{"formula": "BiLiNa4O5", "sg": "C2/m", "xc": "r2SCAN", "convex hull distance ΔE_hull [meV per atom]": 20, "cohesion energy [eV atom⁻¹]": 3.59, "theoretical density [g/cm^3]": 4.53, "spin-orbit-corrected formation energy per atom [eV atom⁻¹]": -1.519}